Relaxed structures from a DFT study of interstitial Ga near the interface of amorphous Al2O3 on amorphous InGa3Zn2O8

They can include metastable forms and reference structures, such as a clean host or a free molecule. Learned potentials proposed many of the starting structures, and made any amorphous part.

A periodic cell (Al52Ga31In10O158Zn20, charge +3), relaxed in r2SCAN:
271
Lattice="11 0 0 0 11 0 0 0 25.3497" pbc="T T T"
Ga 8.368 3.845 0.234
O 7.868 9.371 0.243
O 0.256 9.921 0.264
In 2.531 3.923 0.408
Zn 3.609 0.703 0.649
Zn 7.578 0.339 0.67
Ga 9.587 9.075 0.924
Ga 5.568 5.187 0.961
O 5.877 7.163 0.957
O 3.71 5.505 1.131
Ga 3.235 7.315 1.053
O 5.788 3.169 1.211
O 8.918 5.41 1.184
In 10.916 6.165 1.201
O 1.411 7.739 1.224
O 9.002 2.756 1.615
O 2.984 2.316 1.654
Zn 10.955 2.876 1.692
O 3.258 10.109 1.665
O 0.385 0.977 1.789
Zn 1.395 9.847 1.885
O 6.3 0.36 2.132
O 9.001 10.549 2.116
O 0.76 4.499 2.343
O 9.844 7.767 2.345
Ga 6.012 2.075 2.631
O 3.915 7.824 2.745
O 5.988 5.407 2.837
Zn 8.319 6.36 2.806
Ga 5.654 7.245 3.009
Ga 10.26 0.391 3.165
Zn 8.7 3.564 3.288
O 7.292 7.926 3.347
Ga 2.776 2.023 3.422
Ga 3.816 9.877 3.372
In 7.311 9.975 3.364
O 0.349 9.834 3.601
O 4.605 2.511 3.878
Ga 10.751 8.058 3.94
O 7.21 2.422 4.015
Zn 4.757 4.535 3.953
O 1.029 6.746 3.963
O 2.83 0.353 4.078
Ga 1.242 4.848 4.089
O 9.914 1.848 4.304
O 8.756 5.144 4.311
O 5.421 9.911 4.271
Zn 2.9 7.139 4.397
O 1.696 2.946 4.556
O 3.106 5.171 4.771
O 8.625 10.65 4.89
O 3.011 8.96 5.021
O 5.082 7.238 5.142
Zn 1.607 10.319 5.08
Ga 8.211 1.448 5.274
Ga 5.436 2.344 5.573
O 5.836 4.181 5.722
O 10.094 7.988 5.654
Zn 10.719 2.849 5.778
O 0.481 4.67 5.845
Ga 4.817 8.968 5.755
In 7.793 4.862 6.139
O 6.56 1.026 6.187
Zn 4.79 5.87 6.387
In 2.413 3.838 6.502
O 8.683 2.8 6.575
Zn 10.652 6.266 6.574
In 9 9.479 6.585
O 0.552 10.357 6.647
O 3.961 2.366 6.753
O 6.989 8.995 7.021
O 4.56 10.16 7.129
O 0.928 2.395 7.389
O 9.07 5.688 7.488
O 1.189 7.064 7.49
Zn 1.676 0.584 7.593
Ga 6.351 10.696 7.615
Ga 0.777 8.799 7.668
O 3.576 5.114 7.79
O 6.243 5.85 7.753
O 8.525 0.115 8.026
Ga 4.383 1.836 8.457
In 7.963 2.206 8.522
O 10.05 8.995 8.5
O 4.254 7.787 8.6
O 6.084 1.242 8.749
Zn 2.648 6.723 8.687
In 6.346 7.769 8.678
O 3.146 0.599 8.879
Ga 5.181 4.766 8.856
O 1.958 9.434 8.883
Ga 3.864 9.597 8.858
Ga 0.257 2.679 9.108
Zn 8.879 5.18 9.317
O 9.557 3.228 9.541
O 6.935 3.89 9.534
O 5.789 9.772 9.456
Ga 9.538 10.758 9.611
O 0.089 0.851 9.693
O 4.339 3.207 9.681
O 1.477 3.876 9.777
O 7.948 7.202 9.874
Ga 9.673 7.883 9.946
Zn 1.772 10.971 10.234
O 10.36 6.25 10.253
O 8.252 0.909 10.526
O 5.229 5.604 10.543
Zn 6.372 0.21 10.588
O 2.404 6.925 10.741
Ga 2.895 3.233 10.808
O 9.816 9.442 11.02
O 3.035 9.779 11.169
Ga 6.316 4.256 11.274
In 0.894 5.343 11.274
O 2.303 1.608 11.459
In 9.279 2.34 11.655
Ga 4.137 6.555 11.714
Zn 7.597 6.776 11.741
O 5.266 0.973 11.947
O 3.018 4.649 12.005
O 7.925 4.847 12.036
Ga 2.141 8.411 11.961
O 10.852 3.567 12.128
O 5.808 7.446 12.208
Zn 3.648 0.128 12.417
Ga 1.079 1.398 12.858
O 5.511 3.658 12.851
Ga 9.818 9.155 12.899
O 10.27 0.974 12.992
O 8.357 8.025 13.031
O 0.569 8.328 12.983
O 3.323 7.526 13.102
Ga 6.085 1.909 13.261
O 7.85 2.481 13.295
O 0.668 5.654 13.337
Ga 6.575 8.507 13.534
O 1.996 10.905 13.48
Zn 3.78 4.15 13.677
Al 8.091 4.25 13.72
O 6.565 10.298 13.765
Al 0.226 4.049 13.883
O 1.422 2.729 14.01
Al 0.735 7.081 14.304
O 9.599 3.999 14.585
O 9.781 9.96 14.563
O 7.508 5.619 14.702
Ga 9.668 0.802 14.811
O 4.222 5.728 14.935
Al 3.739 7.539 14.898
O 5.57 1.564 15.034
O 5.8 7.679 15.067
O 3.482 9.341 15.128
Al 2.112 10.465 15.178
Al 6.496 0.019 15.335
O 10.355 7.269 15.345
O 2.095 6.856 15.359
O 3.308 3.486 15.506
Al 5.895 5.851 15.569
Al 8.759 6.546 15.743
Al 1.57 2.535 15.83
O 0.864 4.302 15.793
O 8.112 0.522 15.882
Al 2.538 5.18 15.884
O 2.398 0.98 16.016
O 10.658 1.923 15.956
O 8.332 8.262 16.118
Al 10.059 8.944 16.071
O 0.789 9.655 16.063
Al 4.816 2.784 16.167
Al 9.891 3.609 16.41
O 5.906 4.171 16.353
O 5.827 9.881 16.485
Al 6.673 8.279 16.727
Al 4.178 9.393 16.777
O 9.063 5.212 16.887
O 8.194 2.921 16.977
O 4.135 7.66 17.001
O 6.785 6.408 17.106
Al 7.394 4.471 17.333
Al 8.073 1.275 17.517
O 4.434 1.997 17.646
O 2.679 5.314 17.62
O 3.014 10.239 17.657
O 1.681 2.614 17.757
Al 1.279 9.651 17.799
Al 2.806 1.066 17.924
O 10.299 9.14 18.073
O 10.448 3.505 18.194
Al 2.972 6.992 18.166
O 6.641 0.65 18.315
O 1.518 7.983 18.251
Al 1.324 4.358 18.412
O 9.487 0.834 18.468
Al 0.048 1.831 18.527
O 6.933 8.569 18.455
O 1.032 0.252 18.564
O 0.239 5.752 18.589
Al 7.358 6.868 18.93
Al 9.573 5.093 18.966
Al 10.876 7.453 18.971
O 7.608 4.837 19.054
O 9.11 6.904 19.057
Al 5.25 1.607 19.214
Al 9.565 10.265 19.34
Al 6.483 10.096 19.398
O 3.52 0.986 19.659
O 4.829 9.381 19.652
O 3.569 6.82 19.79
O 6.064 2.96 20.128
O 2.015 4.267 20.103
O 6.069 6.484 20.089
O 0.599 1.93 20.232
O 8.072 10.097 20.221
Al 1.107 0.178 20.475
Al 6.242 4.744 20.542
O 5.826 0.5 20.611
O 2.232 9.768 20.591
O 9.885 4.728 20.678
O 0.296 7.518 20.686
Al 5.01 7.867 20.657
Al 3.905 10.522 20.675
O 10.565 10.338 20.75
Al 3.051 5.534 20.862
Al 1.419 3.04 21.269
O 4.489 4.667 21.442
Al 6.669 1.855 21.487
Al 0.149 5.844 21.556
Al 1.837 8.173 21.552
O 6.341 8.627 21.635
O 3.7 8.17 21.926
Al 7.717 9.597 21.898
O 8.349 2.371 21.959
O 7.28 4.915 22.04
O 1.895 6.272 21.957
Al 8.968 4.24 22.153
O 1.117 0.435 22.263
O 2.804 2.459 22.259
O 0.512 3.992 22.402
O 4.03 10.931 22.486
Al 10.731 10.204 22.582
Al 4.232 3.417 22.678
O 9.208 9.076 22.708
O 5.725 2.493 22.845
O 9.877 6.039 22.777
O 7.205 0.113 22.86
Al 2.594 0.83 23.047
O 0.918 8.86 23.041
Al 8.546 1.388 23.448
Al 6.667 5.765 23.48
Al 9.328 7.489 23.531
Al 4.272 7.915 23.548
Al 5.482 10.779 23.544
O 5.106 6.419 23.647
O 10.045 0.504 23.858
O 9.33 3.769 23.944
O 7.674 7.117 24.038
Al 0.092 3.975 24.075
O 5.45 9.13 24.218
O 4.119 3.505 24.436
O 2.15 0.57 24.695
O 2.923 8.019 24.685
Al 5.774 2.605 24.762
O 6.709 4.552 24.835
Al 1.099 8.42 24.788
O 5.186 0.877 24.889
O 7.603 1.939 24.859
O 0.979 5.179 24.998
O 10.326 7.711 24.986
O 0.555 2.612 25.103
Al 6.678 8.17 25.092
Al 0.439 0.774 25.214

A periodic cell (Al52Ga31In10O158Zn20, charge +3), relaxed in HSE06:
271
Lattice="11 0 0 0 11 0 0 0 25.3497" pbc="T T T"
Ga 8.339 3.9 0.246
O 7.878 9.341 0.204
O 0.301 9.891 0.284
In 2.562 3.869 0.372
Zn 7.519 0.28 0.588
O 5.596 7.153 0.599
Zn 3.627 0.648 0.667
Ga 5.557 5.214 0.915
Ga 9.601 9.07 0.915
Ga 3.453 7.3 0.984
O 3.702 5.429 1.12
O 8.962 5.465 1.071
O 5.858 3.177 1.171
In 10.991 6.178 1.198
O 1.531 7.696 1.178
O 3.016 2.288 1.647
O 9.014 2.816 1.58
Zn 10.962 2.879 1.65
O 3.292 10.09 1.728
O 0.391 0.997 1.758
Zn 1.454 9.648 1.9
O 6.302 0.341 2.116
O 9.013 10.527 2.103
O 0.734 4.497 2.322
O 9.888 7.762 2.31
Ga 6.047 2.066 2.584
O 6.018 5.494 2.748
Zn 8.317 6.362 2.704
O 3.977 7.784 2.734
O 7.277 7.967 3.033
Ga 10.305 0.361 3.114
Zn 8.703 3.564 3.277
Ga 5.651 7.263 3.308
Ga 2.812 2.004 3.421
Ga 3.873 9.883 3.431
In 7.313 9.982 3.357
O 0.371 9.81 3.593
O 4.651 2.521 3.827
Zn 4.769 4.543 3.825
O 0.995 6.757 3.9
Ga 10.709 8.05 3.948
O 7.254 2.385 3.958
Ga 1.254 4.865 4.039
O 2.87 0.353 4.118
O 8.738 5.176 4.241
O 9.956 1.805 4.277
Zn 2.852 7.145 4.279
O 5.467 9.768 4.312
O 1.726 2.962 4.521
O 3.121 5.2 4.638
O 8.599 10.623 4.905
O 3.035 8.918 4.994
O 5.236 7.209 5.138
Zn 1.634 10.285 5.089
Ga 8.272 1.446 5.23
Ga 5.491 2.409 5.522
O 5.923 4.231 5.575
O 10.009 7.936 5.627
Zn 10.735 2.889 5.733
O 0.49 4.71 5.777
Ga 4.749 8.896 5.895
In 7.837 4.903 6.091
O 6.649 1.155 6.2
Zn 4.854 5.806 6.332
In 2.429 3.865 6.422
O 8.732 2.827 6.526
Zn 10.666 6.262 6.632
In 8.967 9.439 6.593
O 0.559 10.286 6.647
O 4.033 2.47 6.683
O 4.565 10.506 6.917
O 6.945 9.071 7.055
O 0.914 2.51 7.366
O 9.05 5.673 7.512
Ga 6.324 10.791 7.51
Zn 1.443 0.647 7.647
O 3.584 5.107 7.64
O 1.176 7.046 7.589
O 6.27 5.842 7.748
O 4.218 8.076 7.654
Ga 0.768 8.777 7.746
O 8.566 0.121 8.015
Ga 4.355 1.929 8.39
In 8.015 2.144 8.443
Zn 2.85 6.775 8.538
O 10.003 8.92 8.452
Ga 3.811 9.811 8.51
In 6.114 7.797 8.623
O 6.087 1.331 8.739
O 3.072 0.715 8.787
Ga 5.149 4.892 8.947
O 2.03 9.429 8.87
Ga 0.223 2.754 9.082
Zn 8.616 5.126 9.306
O 5.521 9.819 9.393
O 0.148 0.857 9.482
O 9.491 3.209 9.489
O 4.267 3.308 9.614
Ga 9.56 10.804 9.609
O 6.795 4.221 9.817
O 4.51 6.431 9.818
O 1.401 3.937 9.852
Ga 9.445 7.925 9.931
O 7.631 7.633 10.02
Zn 1.817 0.007 10.238
O 9.924 6.233 10.323
Zn 6.283 0.253 10.529
O 8.235 0.919 10.509
Ga 2.857 3.271 10.805
O 2.061 6.806 10.896
O 9.876 9.467 10.92
In 0.531 5.367 11.225
O 2.871 9.807 11.277
O 2.384 1.63 11.466
Ga 3.964 6.274 11.589
In 9.266 2.301 11.72
Ga 6.555 4.363 11.652
Zn 7.205 7.322 11.872
Ga 2.109 8.344 11.971
O 10.949 3.438 12.119
O 3.409 4.512 12.06
O 5.856 6.005 12.107
O 5.426 0.807 12.161
O 8.287 4.147 12.2
Zn 3.691 0.088 12.451
O 10.445 0.631 12.556
Ga 1.125 1.37 12.834
Ga 10.032 9.664 12.794
O 3.61 7.601 12.875
O 8.234 8.492 12.947
O 0.558 8.446 13.061
O 6.074 3.434 13.305
O 0.481 5.68 13.315
O 2.096 10.982 13.583
Ga 6.322 1.384 13.663
O 8.171 1.954 13.813
Zn 4.231 4.069 13.75
Al 7.979 3.918 13.945
Al 0.181 4.03 13.861
O 1.304 2.667 14.061
Al 0.598 7.118 14.301
Ga 7.245 8.96 14.393
O 6.609 10.633 14.447
O 9.604 3.949 14.643
O 9.646 10.137 14.577
O 7.549 5.546 14.737
Al 3.802 7.545 14.655
O 4.281 5.77 14.904
Ga 9.363 0.964 14.988
O 2.119 6.841 15.139
O 5.838 7.74 15.052
O 3.439 9.248 15.186
Al 2.132 10.483 15.244
O 5.561 1.652 15.38
O 10.244 7.379 15.4
O 3.308 3.532 15.474
Al 5.938 5.883 15.534
Al 1.531 2.527 15.842
O 0.856 4.318 15.808
Al 2.543 5.202 15.803
Al 8.68 6.563 15.833
O 10.622 1.926 16.029
O 8.141 8.385 16.023
O 2.395 1.007 16.084
Al 10.003 9.094 16.059
O 0.739 9.696 16.055
Al 6.432 0.293 16.2
O 8.239 0.372 16.345
Al 4.747 2.901 16.336
Al 9.972 3.67 16.417
O 5.867 4.269 16.463
Al 4.079 9.298 16.843
O 5.716 9.816 16.791
O 8.246 3.003 16.891
O 9.134 5.259 16.937
Al 6.444 8.188 16.932
O 6.922 6.415 17.069
O 4.301 7.608 17.183
Al 7.425 4.512 17.319
O 2.671 5.34 17.554
O 2.927 10.23 17.638
Al 8.158 1.48 17.713
O 4.243 2.178 17.808
O 1.627 2.627 17.779
Al 1.211 9.657 17.796
O 6.5 1.039 17.966
Al 2.751 1.077 17.96
O 10.267 9.181 18.073
O 10.443 3.538 18.226
Al 2.987 6.965 18.198
O 1.526 7.984 18.232
Al 1.351 4.373 18.39
O 0.969 0.253 18.581
Al 0.055 1.877 18.572
O 0.285 5.764 18.603
O 6.932 8.424 18.6
O 9.472 0.984 18.718
Al 9.623 5.095 18.944
Al 7.402 6.761 19.049
Al 10.895 7.448 18.989
O 7.632 4.82 19.053
O 9.145 6.89 19.085
Al 5.226 1.582 19.202
Al 9.579 10.321 19.367
O 4.695 9.224 19.644
O 3.482 0.887 19.681
O 3.538 6.725 19.828
Al 6.418 9.708 19.775
O 2.008 4.241 20.096
O 6.047 6.37 20.135
O 6.122 2.851 20.18
O 8.104 10.102 20.219
O 0.619 1.917 20.266
O 5.891 0.388 20.425
Al 1.084 0.166 20.486
Al 6.221 4.623 20.575
O 2.136 9.707 20.568
Al 3.801 10.391 20.64
O 9.906 4.741 20.665
O 0.285 7.483 20.712
Al 4.926 7.718 20.662
O 10.551 10.329 20.795
Al 3.038 5.454 20.902
Al 1.441 3.023 21.273
O 4.471 4.536 21.398
O 6.406 8.691 21.363
Al 6.747 1.662 21.513
Al 0.154 5.812 21.569
Al 1.804 8.147 21.567
O 8.41 2.357 21.933
O 3.668 8.223 21.895
Al 7.781 9.626 21.922
O 7.31 4.86 22.026
O 1.897 6.243 21.976
Al 8.985 4.209 22.094
O 1.128 0.405 22.271
O 2.795 2.433 22.279
O 0.512 3.973 22.387
O 4.027 10.927 22.414
Al 10.746 10.206 22.617
O 7.115 0.109 22.718
Al 4.27 3.319 22.654
O 5.744 2.382 22.823
O 9.88 5.96 22.826
O 9.226 9.064 22.75
Al 2.603 0.798 23.035
O 0.92 8.84 23.053
O 5.13 6.436 23.233
Al 6.676 5.77 23.409
Al 9.359 7.456 23.55
Al 4.291 7.908 23.489
Al 5.474 10.814 23.47
Al 8.819 1.743 23.554
O 10.101 0.547 23.899
O 9.365 3.584 23.921
O 7.669 7.13 23.968
O 5.51 9.132 24.043
Al 0.133 3.96 24.065
O 4.168 3.47 24.406
O 2.981 8.007 24.641
O 2.197 0.523 24.686
Al 5.798 2.554 24.739
O 7.607 1.926 24.84
O 6.722 4.599 24.79
Al 1.154 8.394 24.79
O 5.206 0.826 24.887
O 1.002 5.15 24.988
O 10.367 7.699 24.983
Al 6.669 8.188 25.014
O 0.636 2.597 25.074
Al 0.504 0.744 25.245

A periodic cell (Al52Ga31In10O158Zn20, charge +2, net moment 1 μB), relaxed in HSE06:
271
Lattice="11 0 0 0 11 0 0 0 25.3497" pbc="T T T"
Ga 8.353 3.909 0.228
O 7.893 9.336 0.179
O 0.313 9.873 0.26
In 2.566 3.861 0.371
Zn 7.565 0.281 0.597
O 5.591 7.139 0.557
Zn 3.633 0.647 0.673
Ga 5.562 5.205 0.91
Ga 9.611 9.052 0.899
Ga 3.462 7.291 0.976
O 3.708 5.422 1.107
O 8.967 5.472 1.052
O 5.864 3.174 1.16
In 0.001 6.167 1.208
O 1.54 7.683 1.162
O 9.048 2.815 1.534
Zn 10.992 2.855 1.642
O 0.419 0.974 1.711
O 3.03 2.287 1.652
O 3.311 10.077 1.717
Zn 1.474 9.629 1.881
O 6.319 0.339 2.102
O 9.026 10.514 2.073
O 0.756 4.479 2.311
O 9.896 7.755 2.3
Ga 6.064 2.065 2.579
O 6.031 5.501 2.731
Zn 8.318 6.357 2.7
O 3.987 7.777 2.721
O 7.275 7.973 2.984
Ga 10.34 0.332 3.067
Zn 8.761 3.553 3.247
Ga 5.66 7.266 3.308
Ga 2.841 2.006 3.432
Ga 3.881 9.875 3.426
In 7.323 9.981 3.355
O 0.394 9.792 3.57
O 4.679 2.518 3.832
Zn 4.8 4.55 3.837
O 7.303 2.389 3.906
O 1.013 6.757 3.86
Ga 10.718 8.04 3.944
Ga 1.279 4.867 4.029
O 2.875 0.345 4.102
O 10.011 1.782 4.178
O 8.77 5.171 4.207
Zn 2.871 7.137 4.288
O 5.477 9.764 4.307
O 1.74 2.952 4.526
O 3.134 5.193 4.609
O 8.618 10.61 4.89
O 3.045 8.918 4.981
O 5.236 7.21 5.127
Zn 1.641 10.28 5.087
Ga 8.325 1.442 5.162
Ga 5.499 2.429 5.546
O 5.956 4.243 5.555
O 10.009 7.937 5.615
Zn 10.804 2.865 5.677
O 0.522 4.723 5.76
Ga 4.756 8.899 5.903
In 7.913 4.818 6.077
O 6.691 1.183 6.168
O 8.879 2.803 6.376
In 2.444 3.882 6.436
Zn 4.932 5.818 6.36
Zn 10.675 6.259 6.634
In 8.981 9.45 6.61
O 0.569 10.282 6.644
O 4.036 2.465 6.683
O 4.586 10.508 6.925
O 6.949 9.094 7.066
O 0.933 2.527 7.375
O 9.074 5.646 7.509
Ga 6.356 10.826 7.469
Zn 1.423 0.659 7.647
O 3.615 5.116 7.623
O 1.197 7.047 7.558
O 4.22 8.078 7.626
O 6.281 5.876 7.8
Ga 0.773 8.774 7.756
O 8.556 0.157 8.024
In 7.953 2.249 8.322
Ga 4.346 1.91 8.397
O 10.007 8.895 8.436
Zn 2.87 6.781 8.501
Ga 3.816 9.812 8.522
In 6.102 7.824 8.651
O 3.045 0.704 8.781
O 6.042 1.243 8.752
O 2.04 9.397 8.884
Ga 5.158 4.903 8.981
Ga 0.209 2.762 9.085
Zn 8.569 5.107 9.298
O 0.133 0.861 9.491
O 9.485 3.189 9.54
O 5.44 9.738 9.498
O 4.25 3.303 9.602
Ga 9.508 10.858 9.641
O 4.461 6.439 9.831
O 1.389 3.951 9.863
O 6.746 4.326 9.927
Ga 9.452 7.941 9.935
O 7.634 7.712 10.037
Zn 1.783 10.996 10.228
O 9.889 6.233 10.323
Zn 6.262 0.226 10.538
O 8.199 0.859 10.607
Ga 2.852 3.282 10.801
O 2.018 6.811 10.939
O 9.915 9.486 10.918
In 0.495 5.366 11.223
O 2.808 9.828 11.311
O 2.356 1.647 11.47
Ga 3.928 6.298 11.602
In 9.216 2.336 11.688
Ga 6.529 4.44 11.739
Zn 7.17 7.378 11.858
Ga 2.066 8.354 11.989
O 10.931 3.428 12.137
O 3.409 4.519 12.066
O 5.392 0.827 12.176
O 5.817 6.085 12.178
O 8.271 4.175 12.252
Zn 3.65 0.126 12.445
O 10.388 0.672 12.651
Ga 1.085 1.413 12.832
Ga 10.002 9.672 12.798
O 3.57 7.618 12.897
O 8.233 8.51 12.954
O 0.529 8.456 13.095
O 0.461 5.683 13.329
O 6.051 3.469 13.36
O 2.057 0.023 13.594
Ga 6.301 1.392 13.666
O 8.135 1.975 13.849
Zn 4.197 4.075 13.763
Al 0.159 4.034 13.857
Al 7.968 3.908 13.984
O 1.308 2.7 14.076
Al 0.581 7.119 14.314
Ga 7.247 8.966 14.403
O 6.598 10.634 14.451
O 9.626 10.121 14.594
O 9.602 3.959 14.668
Al 3.778 7.552 14.664
O 7.543 5.544 14.776
O 4.26 5.781 14.931
Ga 9.371 0.963 14.952
O 5.832 7.745 15.071
O 2.099 6.845 15.161
O 3.417 9.259 15.194
Al 2.107 10.497 15.237
O 5.545 1.649 15.391
O 10.237 7.377 15.427
O 3.297 3.537 15.496
Al 5.924 5.886 15.544
Al 2.535 5.209 15.821
Al 1.523 2.531 15.853
O 0.85 4.321 15.865
Al 8.674 6.564 15.852
O 10.619 1.926 16.032
O 8.13 8.382 16.039
O 2.387 1.007 16.099
Al 9.994 9.095 16.069
O 0.729 9.704 16.068
Al 6.435 0.296 16.196
O 8.242 0.382 16.334
Al 4.74 2.901 16.344
Al 9.975 3.671 16.429
O 5.853 4.272 16.481
Al 4.07 9.315 16.841
O 5.709 9.827 16.799
O 8.242 3.011 16.898
Al 6.425 8.192 16.936
O 9.128 5.264 16.962
O 6.905 6.416 17.095
O 4.297 7.627 17.195
Al 7.416 4.515 17.326
O 2.676 5.349 17.571
Al 8.164 1.48 17.701
O 2.926 10.232 17.662
O 4.24 2.177 17.818
O 1.625 2.623 17.796
Al 1.21 9.659 17.803
O 6.505 1.043 17.965
Al 2.75 1.079 17.969
O 10.263 9.177 18.086
O 10.438 3.536 18.238
Al 2.988 6.977 18.207
O 1.522 7.986 18.24
Al 1.342 4.377 18.378
O 0.961 0.252 18.592
Al 0.053 1.878 18.58
O 0.277 5.768 18.602
O 6.93 8.432 18.602
O 9.469 0.985 18.721
Al 9.616 5.097 18.944
Al 7.394 6.766 19.042
Al 10.888 7.451 18.99
O 7.624 4.816 19.063
O 9.137 6.891 19.098
Al 5.232 1.578 19.201
Al 9.579 10.324 19.37
O 3.482 0.884 19.693
O 4.699 9.221 19.654
O 3.538 6.734 19.837
Al 6.42 9.708 19.779
O 2.004 4.245 20.089
O 6.046 6.372 20.135
O 6.124 2.849 20.178
O 8.108 10.098 20.223
O 0.615 1.915 20.276
O 5.903 0.389 20.421
Al 1.084 0.164 20.489
Al 6.229 4.622 20.563
O 2.129 9.701 20.562
Al 3.794 10.381 20.642
O 9.909 4.735 20.663
O 0.286 7.477 20.713
Al 4.932 7.717 20.676
O 10.55 10.332 20.801
Al 3.042 5.451 20.896
Al 1.449 3.025 21.266
O 4.473 4.527 21.385
O 6.411 8.691 21.368
Al 6.753 1.66 21.506
Al 0.16 5.804 21.566
Al 1.807 8.141 21.562
O 8.415 2.353 21.924
O 3.666 8.24 21.897
Al 7.787 9.623 21.924
O 7.313 4.855 22.018
O 1.904 6.242 21.973
Al 8.987 4.206 22.088
O 1.139 0.394 22.275
O 2.801 2.43 22.272
O 0.527 3.98 22.381
O 4.038 10.927 22.407
Al 4.277 3.316 22.646
Al 10.751 10.197 22.616
O 7.124 0.108 22.716
O 9.233 9.057 22.748
O 5.75 2.379 22.816
O 9.882 5.953 22.819
Al 2.617 0.797 23.03
O 0.924 8.829 23.046
O 5.137 6.445 23.179
Al 6.675 5.769 23.396
Al 8.822 1.736 23.545
Al 9.362 7.447 23.545
Al 4.299 7.91 23.485
Al 5.481 10.816 23.468
O 10.107 0.541 23.888
O 9.375 3.576 23.905
O 7.67 7.126 23.956
O 5.516 9.134 24.039
Al 0.144 3.956 24.058
O 4.174 3.473 24.396
O 2.987 7.996 24.631
O 2.216 0.512 24.678
Al 5.803 2.55 24.733
O 7.611 1.917 24.827
O 6.727 4.596 24.774
Al 1.159 8.376 24.779
O 5.199 0.831 24.876
O 0.661 2.589 25.048
O 1.005 5.146 24.985
O 10.374 7.682 24.973
Al 6.677 8.188 25.007
Al 0.521 0.73 25.221
